Computed values

Q: What does N12 give for IrRh [P4/mmm]?
A: The DOS within ~0.2 eV of EF is 1.167 states/eV per atom, the ⟨vF⟩ is 5.695 10⁵ m/s, the isotropically averaged Drude plasma energy is 9.665 eV, the intraband plasma energy for polarisation parallel to the basal plane is 9.737 eV, the unscreened plasma frequency along c is 9.519 eV and the directionally averaged resistivity–mean free path product is 3.649 10⁻¹⁶ Ω m².

Task: estimate the r2SCAN result for Y₂Zn₂AsSbO₂ [P4mm].
Answer: lowest ω_opt(Γ) (< 0 if imaginary) 51.65 cm⁻¹ and lattice thermal conductivity perpendicular to the c axis at 300 K 4.290 W/m·K

Task: estimate the MACE-MPA-0 (machine-learned potential) result for Mg2Pb2SnS5 [R3m] (-2.4% uniaxial strain along [0001]) (remark: without LO-TO splitting).
Answer: highest Γ-point phonon frequency 290 cm⁻¹

Task: estimate the LDA result for Ba₂PbF₆ [Immm].
Answer: calculated direct gap Eg,dir 5.079 eV

Q: What does r2SCAN give for LuHfZr₂ [Cmmm]?
A: The DOS within ~0.2 eV of EF is 1.420 states/eV per atom, the ⟨vF⟩ is 3.504 10⁵ m/s, the isotropically averaged Drude plasma energy is 4.861 eV and the directionally averaged resistivity–mean free path product is 8.491 10⁻¹⁶ Ω m².

Task: estimate the AK13 result for SnHfSiGeO₇ [P1] (uniaxial ε_[001] = -3.6%, ε⊥ = 0).
Answer: orientationally averaged electronic relative permittivity εr,∞ 3.741 and orientationally averaged refractive index in the long-wavelength limit 1.934

Task: estimate the HSE06 result for CsRbBr₂F₂ [I4mm] (remark: without LO-TO splitting).
Answer: highest Γ-point phonon frequency 288 cm⁻¹

Task: estimate the PET-OMat-S+D3(BJ) (machine-learned potential) result for calcium silicon nitride (CaSiN₂) [I-42d].
Answer: formation enthalpy -1.4 eV per atom